DFT results

Task: estimate the r2SCAN on r2SCAN+rVV10 geometries result for a surface Si atom (bonded to 3 N, and to C of the adsorbate; 0.2 Å below the adsorbate-free surface's top heavy atom) beside reacted SiMe3(NHSiMe3) (split into C5H16NSi2 (on N and Si) and CH3 (on Si)) on clean β-Si3N4(0001) slab (adsorption density 0.67 nm⁻²) (remark: the surface is metastable, as it has a lower form; other products may be lower).
Answer: Q_Bader of Si (ground state) 2.98 e and Bader charge on Si in the core-hole state, including the charge of the hole 2.61 e